Simulation summary

In6Zr5Hf(001) (#71), 19.8 Å thick by GGA-PBEsol → workfunction 3.92 eV
La2RuFeSi4 (Amm2), (010) surface, 8.4 Å film by HSE (remark: doubtful) → workfunction 3.62 eV
InAgY4(110) (#123), 7.5 Å thick by HISS → workfunction 3.08 eV
AgPd6Mn2(100) (#12), 16.4 Å thick by r²SCAN (remark: not the ground state) → workfunction 4.33 eV
BaSrZn2SiSn(11-20) (#156), 6.7 Å thick by GGA-PBEsol → workfunction 3.55 eV
CoMn(100) (#51), 11.6 Å thick by r²SCAN → workfunction 5.32 eV
Ta8Co (I4/mmm), (110) surface, 13.5 Å film by r²SCAN → workfunction 4.86 eV
Ta3Ge2(100) (#127), 3.4 Å thick by r²SCAN+SOC → workfunction 4.43 eV
BiSr3S4(100) (#139), 12.0 Å thick by r²SCAN → workfunction 3.27 eV
MoCu2Cl6, 2D sheet by GGA-PBEsol → workfunction 5.54 eV
IrVNbTi, (110) thin film, about 13 Å thick, with platinum in place of the outermost iridium by GGA-PBEsol → workfunction 4.49 eV
GaPd2Ba(10-10) (#194), 7.6 Å thick by HISS → workfunction 3.00 eV
Pt3Cu (R-3m), (11-20) surface, 6.8 Å film by GGA-PBEsol → workfunction 4.98 eV
Mg3RuRh2Sn3 (P-62m), (10-10) surface, 19.5 Å film by HSE → workfunction 4.22 eV
L21 SnCuRh2(110), 6.5 Å thick by GGA-PBEsol → workfunction 4.82 eV
U2SbAsSe2 (P21/m), (010) surface, 6.0 Å film by r²SCAN → workfunction 4.32 eV
Cu3Sr(11-20) (#166), 6.2 Å thick by N12-SX → workfunction 3.23 eV
VTi2HfSe8 (#10), 2D sheet, layer count 1 by HISS (remark: doubtful: this k-mesh is coarse for a metal) → workfunction 6.47 eV
Ga2La3Ge4, (001) thin film, around 8 Å in thickness, indices relative to the ordered structure's axes, outermost Ga exchanged for In by optB88-vdW → workfunction 4.27 eV
CuNiYLa(110) (#216), 9.8 Å thick by HSE → workfunction 2.78 eV
LaPdSb2, (100) film, about 9 Å thick, with As for the outermost Sb by GGA-PBEsol → workfunction 3.70 eV
YNi2In (P63/mmc), (10-10) surface, 7.5 Å film by DFT-LDA → workfunction 3.78 eV
BiPtS(001) (#198), 12.6 Å thick by r²SCAN+SOC → workfunction 4.61 eV
Sn2CuAuPd, (11-20) thin film, around 9 Å in thickness, indices relative to the ordered structure's axes, outermost Sn exchanged for Bi by HSE (remark: doubtful) → workfunction 4.37 eV
PtCu2 (P-3m1), (11-20) surface, 4.0 Å film by r²SCAN → workfunction 4.84 eV
Al5NiRh2Ru2(110) (#99), 4.2 Å thick by GGA-PBEsol → workfunction 4.84 eV
Pd2WNbSi2(010) (#11), 7.4 Å thick by r²SCAN+SOC → workfunction 4.55 eV
PtCuSb(001) (#64), 6.4 Å thick by HSE (remark: doubtful) → workfunction 4.68 eV
PdIr2Y4(0001) (#166), 15.6 Å thick by rMS-RPBEl → workfunction 2.32 eV
Co2HfSc(110) (#123), 8.8 Å thick by HSE → workfunction 4.23 eV
Ni3Co(110) (#123), 3.5 Å thick by optPBE-vdW → workfunction 5.11 eV
MgMnGe, (100) film, about 8 Å thick, with In for the outermost Mg by r²SCAN → workfunction 4.59 eV